Calculated properties

Formula, Symmetry, Case, Functional, Remark, Isotropic ²⁹Si hyperfine coupling a [MHz], Axial ²⁹Si hyperfine coupling b (A∥ = a + 2b) [MHz]
quartz (SiO₂), P3₂21, "B_{Si}–Ga_{Si} pair, charge -1, spin 1/2, about C1 symmetry, nucleus: Si with 4 O at 1.59 to 1.63 Å, 3.77 Å from the atom with the most spin", DD-PBE0 on HSE06 geometries, the isotropic part lacks core polarization, 0.37, -0.29
Si, -, "S_{Si}–Cᵢ pair, charge +1, spin 1/2, about Cs symmetry, nucleus: Si with 4 Si at 2.35 Å, 5.43 Å from the atom with the most spin, mean of 2 alike", hybrid DFT (HSE06), the isotropic part lacks core polarization, -5.33, -1.16
beta-Si₃N₄, -, "Mg_{Si}–Hᵢ pair, charge 0, spin 1/2, about Cs symmetry, nucleus: Si with 4 N at 1.72 to 1.74 Å, 1.74 Å from the atom with the most spin", DD-PBE0 on HSE06 geometries, the isotropic part lacks core polarization, 27.4, -0.22
4H-SiC, -, "point defect Mn_{Si}, 4H polytype, charge +1, spin 1, on the hexagonal site of Si, about C3v symmetry, nucleus: Si with 4 C at 1.87 to 1.90 Å, 3.11 Å from the atom with the most spin, mean of 3 alike", DD-PBE0 on HSE06 geometries, may be spin-contaminated; the isotropic part lacks core polarization, -8.68, -1.07
ZrSiO₄, I4₁/amd, "point defect V_{O}, charge -1, spin 1/2, about Cs symmetry, nucleus: Si with 3 O at 1.68 to 1.69 Å, 3.25 Å from the atom with the most spin", DD-PBE0 on HSE06 geometries, the isotropic part lacks core polarization, 49.9, -2.18